First-principles data

DFT (r2SCAN) run on PdCuGa in I4mm finished: density of states within about 0.2 eV of the Fermi level = 0.323 states/eV per atom, mean Fermi velocity = 9.696 10⁵ m/s